{"compound": "substitutional nitrogen (N_O) near the interface in an amorphous Al2O3-on-InGaZn4O7 stack, both layers amorphous", "system": "2.2 Å into the amorphous InGaZn4O7 from interface 1, at a site bonded to 4 Zn", "method": "TASK", "remark": "one site in one model; a metastable level in HSE06; the glass itself may hold the carrier; the same calculation in HSE06 missed its lab check", "transition level above valence band of amorphous InGaZn4O7 (+1/0) [eV]": 0.13}
{"compound": "N-decorated O vacancy near the interface of amorphous HfO2 on amorphous InGaZn4O7", "system": "0.9 Å into the amorphous InGaZn4O7 from interface 2", "method": "HISS", "remark": "one site in one model; a metastable level in HSE06; the glass itself may hold the carrier; the defect moves or rebonds away from this site; includes a wider rearrangement of the stack; the same calculation in HSE06 missed its lab check", "transition level above valence band of amorphous InGaZn4O7 (+4/+3) [eV]": 3.13}